Calculations on a C atom (bonded to H, 2 C and Mg; one of 8 alike) of intact adsorbed Mg(EtCp)2 on low-cristobalite SiO2 (101) facet terminated by single silanols at 4.9/nm² (θ = 0.61 nm⁻²) with r2SCAN on r2SCAN+rVV10 geometries yield a C Bader charge (ground state) of -0.23 e, a final-state Bader charge of C, including the core-hole charge of -1.30 e, a Bader electrons gained by the adsorbate upon core-hole creation (overestimates the charge transfer) of 0.07 and an initial-state C 1s CLS range over like atoms (max − min) of 0.27 eV.